First-principles data

## Mo1 O6 W1 (Amm2), 2D slab, 2 layers
DFT-PBE results
remark: doubtful
work function: 8.01 eV

## Ga1 In1 Se2 (P-3m1), 2D slab, 1 layer
DFT (LDA) results
calculated smallest direct gap: 1.474 eV

## TiSnS2Se2 (Pm), sheet, 3 layers
r2SCAN+D3(BJ)-ATM results
calculated band gap: 0.00 eV

## Co6 Mo1 Nb1 (P-6m2)
DFT-r2SCAN results
remark: doubtful: a missing or small moment may come from starting with too little spin, or none
density of states within about 0.4 eV of the Fermi level: 0.875 states/eV per atom

## InGaO3 (R-3), (0001) surface, 19.1 Å film
HSE06@PBE results
calculated smallest direct gap: 3.050 eV
experiment: bulk InGaO3 (β-Ga2O3 type, C2/m): band gap = 3.3 eV (approximate)

## Ge1 Pt2 Si1 Ti2 (R3m), neutral germanium vacancy, 24-atom cell, from the pure elements
DFT-PBE results
remark: doubtful: it includes the strain energy of another functional's geometry
formation energy: 3.58 eV

## Bi2 S1 Sb2 Te5 (Pm)
HSE06@PBE results
calculated smallest direct gap: 0.634 eV

## Tl3SbS3 (R3m), neutral Tl vacancy, 28-atom cell, from the pure elements
DFT-PBE results
remark: doubtful: it includes the strain energy of another functional's geometry
formation energy: 1.45 eV

## Ge1 P1 (C2/m), 2D slab, 1 layer
PBE+D3(BJ) results
ionization potential: 5.62 eV

## Mo1 Si4 W1 (C2/m)
DFT-r2SCAN results
calculated band gap: 0.00 eV

## Hf1 O4 Zr1 (010) (Pc), 5.2 Å film
revTPSS results
electron affinity: 3.08 eV

## Ga1 Se2 Tl1 (100) (I4/mcm), 15.6 Å film
DFT-PBEsol results
ionization potential: 5.30 eV